Calculated properties

## rhombohedral BiGaSe2 (R-3m)
r²SCAN+D4 results
net spin moment: 0.00 μ_B/atom

## hexagonal CoNiPd2 (P-6m2), double counting: fixed, bands: pbesol, kelvin: 600
PBEsol+DMFT at 600 K with a fixed double counting, paramagnetic results
gap in the paramagnetic DMFT spectral function: 0.0 eV
DMFT quasiparticle mass enhancement m*/m_b: 3.46
coefficient of the T-linear electronic heat capacity per formula unit in DMFT: 140.3 mJ/(mol K²)
DMFT long-time local moment along one axis in the paramagnetic state, maximum over sites: 1.73 Bohr magnetons
max. local √⟨m_z²⟩ (DMFT): 1.97 Bohr magnetons

## rhombohedral Sc2Mn3Ni (02-21) surface (R-3m)
r²SCAN results
surface energy σ: 1.72 J/m²

## tetragonal LuOCl (001) surface (P4/nmm)
r²SCAN+rVV10 results
VBM depth below vacuum: 7.79 eV

## rhombohedral BiMoSbSe5 (R3m)
r²SCAN+rVV10 results
volume: 25.0 Å3/atom

## rhombohedral ScAlNb2Te6 (R-3m)
r²SCAN+rVV10 results
formation energy from the elements: -0.76 eV/atom

## hexagonal CoNiP
r²SCAN results
calculated density: 7.78 g/cm^3
E_coh per atom: 4.68 eV/atom
density of states at the Fermi energy: 0.411 per eV per atom

## rhombohedral Co2FeSbO6 (R3)
r²SCAN+U results
bulk modulus B_0: 180 GPa

## monoclinic Cu2NbO4F (C2)
r²SCAN results
formation energy from the elements: -1.89 eV/atom

## orthorhombic SnSb2Se3S (Pnma)
r²SCAN+rVV10 results
formation energy from the elements: -0.34 eV/atom

## Cu3WO6 (R-3)
r²SCAN+U results
net spin moment: 0.00 μ_B/atom

## monoclinic Lu2NiO4 (P21)
r²SCAN+U results
calculated density: 9.60 g/cm^3
decomposition energy ΔE_d (compound minus competing phases): 86 meV/atom